Simulation summary

compound & symmetry & system & functional & remark & result & measured \\
\hline
Hf2ZrS4Te2 & P3m1, no. 156 & neutral vacancy on the zirconium sublattice, 36-atom cell, from the pure elements & optB88-vdW & doubtful: it includes the strain energy of another functional's geometry & energy of formation 4.87 eV & - \\
CsSnSb & P3m1, no. 156 & substitutional selenium impurity at the antimony site, 1 in 9 & LDA & doubtful & total spin moment m_s of the cell 0.037 Bohr magnetons; highest spin magnetic moment among all atomic sites 0.006 Bohr magnetons & - \\
Ti2Mn2Ir2AlGe & P-4m2, no. 115 & neutral vacancy on the titanium sublattice (site 2 of 2), 32-atom cell, from the pure elements & r²SCAN & - & energy of formation 0.13 eV & - \\
cubic SrFeO3 & - & - & PET-OMat-S (machine-learned potential) & - & G_VRH 84.80 GPa; modulus of elasticity (Hill average) 208.3 GPa; single-crystal elastic constant C11 235.4 GPa; single-crystal elastic constant C12 73.92 GPa; single-crystal elastic constant C44 87.63 GPa; Poisson's ratio (Voigt–Reuss–Hill average) 0.228 & - \\
AlSCl & - & neutral vacancy on the aluminum sublattice in a sheet, 36-atom cell & LDA & - & highest spin magnetic moment among all atomic sites 0.936 Bohr magnetons & - \\
ordered Ta0.1Nb0.9 & P4/mmm, no. 123 & - & MACE-MPA-0 (machine-learned potential) & - & volume per atom 18.3 Å³/atom & - \\
In2GaAlSe6 & C2/c & (001) surface, 10.5 Å film & HISS & - & calculated lowest direct band-gap energy E_dir 2.717 eV & - \\
La2NiSn4 & Amm2, no. 38 & (010) slab, 11.3 Å film & PBEsol & - & D(E) averaged from about 0.2 eV below to about 0.2 eV above E_F 0.825 states/eV per atom & - \\
SnZrO3 & R-3 & sheet, 1 layer & r²SCAN & - & calculated lowest direct band-gap energy E_dir 3.750 eV & - \\
Y3RuGa3Ge2 & P-62m, no. 189 & - & WC & - & D(E) averaged from about 0.2 eV below to about 0.2 eV above E_F 0.364 states/eV per atom & - \\
SnS2 & R-3m & - & RS-DDH & - & calculated maximum gap around the Fermi energy 1.891 eV; calculated energy gap between occupied and unoccupied states 1.891 eV & SnS2 (2H, P-3m1): band gap 2.2 eV (indirect) \\
Ga5Al2N5P2 & P1, no. 1 & neutral vacancy on the aluminum sublattice (4-fold site), 28-atom cell, from the pure elements & r²SCAN & - & energy of formation 4.79 eV & - \\